DFT results

CsIn₅Bi₂ (P3m1, No. 156) / HSE03 / theoretical E_g: 0.0 eV
CsTcF6 (Fm-3m) / DFT-PBEsol (remark: without LO-TO splitting) / highest phonon wavenumber at q = 0 (without LO–TO splitting): 656 cm-1
Ta₅Ru (C2/m, No. 12), +3% uniaxial strain along [010] / DFT-HSE06 / theoretical E_g: 0.0 eV
ordered Cd₀.₅Mg₀.₅S₀.₂₅Te₀.₅Se₀.₂₅ (Amm2, No. 38) / DFT-r2SCAN / formation energy per atom: -1.0 eV atom⁻¹